According to HSE06 on r²SCAN geometries, an O atom (neighbours Ga at 1.84 Å (which has 4 O), Ga at 1.88 Å (3 O), Ga at 1.93 Å (5 O); 2.98 Å from the defect) at an O vacancy (charge +1; the missing O was bonded to 3 Ga; nearest metals Ga at 1.7 Å, Ga at 1.8 Å, Ga at 2.3 Å, Ga at 3.4 Å and Ga at 3.4 Å) in amorphous Ga-Zn oxide (Ga:Zn = 5:1) (remark: a learned potential made the glass; this form is never the stable one in HSE06) has a net s spin on the atom (in its PAW sphere) of 0.007 electrons and a net p spin on the atom (in its PAW sphere) of 0.050 electrons.

At the HSE06 on r²SCAN geometries level, a Ga atom (neighbours O at 1.87, 1.90 and 1.91 Å; nearest metal Zn at 2.81 Å; 1.32 Å from the defect) with the most spin in its sphere at an O vacancy (charge +1; the missing O was bonded to 2 In and 1 Ga; nearest metals Ga at 1.3 Å, In at 2.3 Å, In at 3.0 Å, Zn at 3.1 Å and Zn at 3.6 Å) in InGaZnO4 quenched into the amorphous state at 270 K ps⁻¹ (remark: a learned potential made the glass; it may ionize in a larger cell; this form is never the stable one in HSE06) shows a net s spin on the atom (in its PAW sphere) of 0.156 electrons, a net p spin on the atom (in its PAW sphere) of 0.113 electrons and a net d spin on the atom (in its PAW sphere) of 0.000 electrons.